We ran r²SCAN+rVV10 with HSE06 band edges on Cd on Te's site in MgCdTe2 (Cm) (site 2a at 0.81 0 0.93, in the growth that favours it most) (remark: further charges may be stable) and found that its formation energy with Fermi level at valence band top (charge +2) is 0.47 eV, its formation energy with Fermi level at valence band top (charge +1) is 1.74 eV, its formation energy with Fermi level at valence band top (charge 0) is 2.90 eV, its formation energy with Fermi level at valence band top (charge -1) is 5.03 eV and its formation energy with Fermi level at valence band top (charge -2) is 7.71 eV.
When the (101) face of La2Pd4P3 (I-4m2) (top layer La, then Pd, La and P and, on the other side, top layer Pd, then P, Pd, P, Pd and P) is calculated with r2SCAN meta-GGA, the mean surface energy is 1.37 J/m² and the mean tensile surface stress averaged over directions is 1.3 N/m.
We ran r²SCAN with HSE06 band edges on aluminum substituting for zinc in ordered ZnSe0.2S0.8 (I-4m2) (crystallographic site 4e, x/a = 0, y/b = 0, z/c = 0.4) and found that its transition level above valence band (+1/0) is 3.01 eV and its transition level below conduction band (+1/0) is 0.03 eV.
When tin substituting for zinc next to lithium substituting for zinc in wurtzite ZnO is calculated with r2SCAN meta-GGA (remark: Li_Zn probably holds its hole too weakly here), the binding energy (positive if they attract) (Li_Zn(-1) + Sn_Zn(+2) → Li_Zn–Sn_Zn(+1)) is 1.04 eV.